Simulation summary

V4Mo3W (space group Fmmm) was studied in RPA@r2SCAN, where its formation energy referenced to the Cmmm phases of VMo and VW equals 1.056 meV/atom.